AuPd$_{2}$InSn$_{2}$ (#164), (10$\bar{1}$0) surface, film thickness 4.0 Å | HSE | calculated band gap E$_{g}$: 0.00 eV
Sr$_{2}$SiS$_{4}$ (#11), I$_{S}$ defect (site 2 of 3), 1 of 16 replaced | r2SCAN+D3(BJ) | net magnetic moment of the simulation cell (spin only): 1 Bohr magnetons | maximum local spin moment: 0.227 Bohr magnetons